TiZrGe₂N₅ (P2₁/m)
functional: r²SCAN
density: 5.63 g/cm³
energy above competing phases: 81 meV/atom
cohesive energy: 5.58 eV/atom
states at Fermi level: 0.14 per eV per atom

Ti2RuO (Cmcm)
functional: r²SCAN
density: 6.89 g/cm³
cohesive energy: 6.29 eV/atom
states at Fermi level: 0.451 per eV per atom

Mo₄HfC₅ (P6₃/mmc)
functional: r²SCAN
density: 9.66 g/cm³
energy above competing phases: 37 meV/atom
cohesive energy: 7.01 eV/atom
states at Fermi level: 0.17 per eV per atom

NiMgGe₃As₄ (C2/m)
functional: r²SCAN+rVV10
density: 5.45 g/cm³
energy above competing phases: 87 meV/atom
cohesive energy: 3.64 eV/atom
states at Fermi level: 0.21 per eV per atom

TaAs₂ (Immm)
functional: r²SCAN
density: 10.01 g/cm³
cohesive energy: 5.02 eV/atom
states at Fermi level: 0.101 per eV per atom
experiment: TaAs2 (NbAs2 type, C2/m): density = 10.34 g/cm³ (X-ray density, X-ray diffraction)

W₂TiO₆ (P2₁/c)
functional: r²SCAN
density: 8.64 g/cm³
energy above competing phases: 30 meV/atom
cohesive energy: 6.67 eV/atom
states at Fermi level: 0.19 per eV per atom

ZrRhMnO₅ (P2₁/c)
functional: r²SCAN+U
density: 6.36 g/cm³
energy above competing phases: 23 meV/atom

CoSbSe₃ (Pnma), non-spin-polarized
functional: r²SCAN+rVV10
density: 6.51 g/cm³
cohesive energy: 3.48 eV/atom

CaZrSe3 (P2/m)
functional: r²SCAN
density: 4.32 g/cm³
energy above competing phases: 26 meV/atom
cohesive energy: 4.92 eV/atom

Nd2Tb4O8(O2) (C2/c)
functional: r²SCAN
density: 7.27 g/cm³
energy above competing phases: 117 meV/atom

Sr9LaNi5O20 (Imm2)
functional: r²SCAN
density: 5.76 g/cm³
energy above competing phases: 29 meV/atom
cohesive energy: 5.16 eV/atom
states at Fermi level: 0.28 per eV per atom

Fr6Te2S (I4/mmm)
functional: r²SCAN+rVV10
density: 5.38 g/cm³
energy above competing phases: 36 meV/atom

BiRuF7 (Pnnm), no spin
functional: r²SCAN+rVV10
density: 5.93 g/cm³
cohesive energy: 3.86 eV/atom
states at Fermi level: 1.137 per eV per atom

Fe2F7 (R-3)
functional: r²SCAN+U
density: 3.43 g/cm³

As₂TeSe₂ (R3m)
functional: r²SCAN+D4
density: 5.81 g/cm³
energy above competing phases: 27 meV/atom

Ru₃TiO₆ (P6/mmm)
functional: r²SCAN+U
density: 5.59 g/cm³
energy above competing phases: 298 meV/atom
states at Fermi level: 0.30 per eV per atom

IrIn₂O₆ (P312)
functional: r²SCAN
density: 7.84 g/cm³
cohesive energy: 4.46 eV/atom

Mg2ZrO4 (C2/c)
functional: r²SCAN
density: 4.43 g/cm³
energy above competing phases: 50 meV/atom
cohesive energy: 6.18 eV/atom

MoNi4P (Pnma)
functional: r²SCAN
density: 8.83 g/cm³
energy above competing phases: 65 meV/atom
cohesive energy: 4.85 eV/atom
states at Fermi level: 0.72 per eV per atom

MoSiO₅ (Pnma)
functional: r²SCAN+rVV10
density: 3.79 g/cm³
energy above competing phases: 69 meV/atom
cohesive energy: 6.02 eV/atom

Ga₂AgPd (F4̄3m)
functional: r²SCAN
density: 9.10 g/cm³
energy above competing phases: 228 meV/atom
cohesive energy: 3.28 eV/atom
states at Fermi level: 0.21 per eV per atom

TaInF₈ (P321)
functional: r²SCAN+rVV10
density: 5.62 g/cm³
energy above competing phases: 2 meV/atom
cohesive energy: 5.03 eV/atom

Ni2Au2Se5 (P2/m)
functional: r²SCAN+rVV10
density: 7.72 g/cm³
energy above competing phases: 71 meV/atom
cohesive energy: 3.62 eV/atom
states at Fermi level: 0.36 per eV per atom

Tc₂Y₂O₇ (Fd3̄m)
functional: r²SCAN
density: 6.04 g/cm³
energy above competing phases: -30 meV/atom
cohesive energy: 6.44 eV/atom

GaTa₃BaN (P2₁)
functional: r²SCAN
density: 9.62 g/cm³
energy above competing phases: 93 meV/atom
cohesive energy: 6.18 eV/atom
states at Fermi level: 0.58 per eV per atom

MgSi3S2 (R-3m)
functional: r²SCAN
density: 2.39 g/cm³
energy above competing phases: 33 meV/atom
cohesive energy: 4.34 eV/atom

IrMnGe (P6̄2m)
functional: r²SCAN+rVV10
density: 11.90 g/cm³
energy above competing phases: 9 meV/atom
cohesive energy: 5.46 eV/atom
states at Fermi level: 0.25 per eV per atom

Re3Se4F (C2/m)
functional: r²SCAN+rVV10
density: 8.10 g/cm³
energy above competing phases: -88 meV/atom
cohesive energy: 5.25 eV/atom

Zn2ZrO4 (Pc)
functional: r²SCAN
density: 5.84 g/cm³
energy above competing phases: 42 meV/atom
cohesive energy: 5.35 eV/atom

MgSc2TaS6 (P-1)
functional: r²SCAN+rVV10
density: 4.00 g/cm³
energy above competing phases: 35 meV/atom
cohesive energy: 5.48 eV/atom
states at Fermi level: 0.08 per eV per atom

Zr₃LaN₅ (R3)
functional: r²SCAN
density: 6.82 g/cm³
energy above competing phases: 202 meV/atom
cohesive energy: 6.60 eV/atom

InNiO₃ (Ibca)
functional: r²SCAN+U
density: 6.49 g/cm³
energy above competing phases: 113 meV/atom